Compound & Case & Theory & Remark & Result \\
\hline
reaction CH$_3$OH* → CH$_3$* + OH* on Mo(110) precovered with 1.7 PhEt per nm² & 1.75 nm² cell, PhEt: ethylbenzene & RPBE//rev-vdW-DF2 & the search may have missed a lower arrangement of the layer; the clean surface's cell may differ in width & E$_{TS}$(covered) − E$_{TS}$(clean), both relative to the gas phase 0.24 eV \\
borosilicate glass with four B to 15 Si (modelled as Si30B8O72) & reaction B-O + HCl → B-Cl + H-O of one molecule with one B-O bond, mean over 3 typical bonds & PBE0-D3(BJ) on r²SCAN+rVV10 geometries & barely checked against measurements; the glass is a bond-switching model; probably about 0.2 eV too low, to judge by coupled cluster on molecules; at some sites the attacked bond doesn't fully break & saddle-point energy (isolated molecule + pristine glass taken as zero) 0.96 eV; barrier to reaction from the molecule's energetically most favourable state beside the bond 1.08 eV \\
OH-terminated α-cristobalite SiO$_2$(101) with 4.9 single Si-OH groups per nm² & band of the O-H stretch of OH bonded to Si (one mode per cell) at the reacting site after the step O-HfCl3* + HCOOH → O-HfCl2(O2CH)* + HCl (earlier: HfCl4 binds at O-H and loses Cl as HCl), computational cell 1.6 nm² in area & r²SCAN+rVV10 & the product may have lower forms & average length of the stretching bonds 0.961 Å; interatomic force constant along the bond axis, from the Cartesian Hessian 50.1 eV/Å² \\
amorphous In-Ga oxide (In:Ga = 1:1) & O atom (neighbours Ga at 1.90 Å (which has 5 O), In at 2.13 Å (5 O), In at 2.14 Å (6 O), In at 2.38 Å (7 O)), defect-free, quenched sample 8, 1 eV broadening, energy scale calibrated to ZnO's measured peak & r²SCAN with a full core hole & such values missed their lab check; a learned potential made the glass & oxygen K-edge XAS onset (0.25 Mb cross-section threshold) 531.94 eV; O K-edge XAS centroid (528–548 eV) 538.55 eV; energy position of peak 1 of 2 in the O K-edge X-ray absorption near-edge structure 533.8 eV; absorption peak position E$_{peak}$ at the O K edge (peak 2 of 2) 538.1 eV \\